DFT results

crystal; symmetry; functional; remark; E_mix (ref. CoNiAg2Cu4 and CoRhAg2Cu4, both P4/nmm) [meV per atom]
Ag4 Co2 Cu8 Ni1 Rh1; P4mm, tetragonal; DFT (LDA); doubtful: it includes the strain energy of another functional's geometry; 3.216